Simulation summary

harmonic transition-state theory on optB88-vdW//rev-vdW-DF2 gives *N₂O → *NO + *N on Mo(110) predosed with oxygen to 10.7 atoms nm⁻² (1.12 nm² cell) (remark: the same calculation in rev-vdW-DF2 missed its lab check on clean surfaces' barriers; the layer rearranges into a higher form than its reference, and a lower one may exist; an adsorbed state may be short-lived; it may split as it lands; the layer has a lower arrangement that the search missed; the barrier may be far too high, as the path may not begin at the reactant's lowest pose; the barrier may be far too high, as the top wasn't joined to the reactant; no saddle, as the path falls straight to the products) a log10 of the forward rate constant in s⁻¹ (200 °C) of 7.3, a log10 of the forward rate constant in s⁻¹ (300 °C) of 8.5 and a log10 of the forward rate constant in s⁻¹ (400 °C) of 9.3.